DFT results

We ran r2SCAN+rVV10 on Ca$_3$SnI$_8$ in R-3m and found that its energy spacing of the two uppermost valence bands is 0.79 eV.

We ran r2SCAN+rVV10 on Cs$_2$Cd$_2$Se$_2$S in C2/m and found that its energy spacing of the two uppermost valence bands is 0.17 eV.

When C$_{22}$H$_{20}$N$_4$O$_6$ in P-1 is calculated with r2SCAN+rVV10, the energy spacing of the two uppermost valence bands is 0.02 eV.

When Cs$_3$NdPm$_2$S$_6$ in C2/m is calculated with r2SCAN+rVV10, the energy spacing of the two uppermost valence bands is 0.00 eV.

When Ba$_2$SrWO$_6$ in C2/m is calculated with r²SCAN, the energy spacing of the two uppermost valence bands is 0.13 eV.

When Sr$_3$MoN$_4$ in C2/c is calculated with r²SCAN, the energy spacing of the two uppermost valence bands is 0.00 eV.

We ran r2SCAN+rVV10 on TlSb(CO$_3$)$_2$ in C2/c and found that its energy spacing of the two uppermost valence bands is 0.00 eV.

When K$_2$InAlSe$_4$ in I-4 is calculated with r2SCAN+rVV10, the energy spacing of the two uppermost valence bands is 0.56 eV.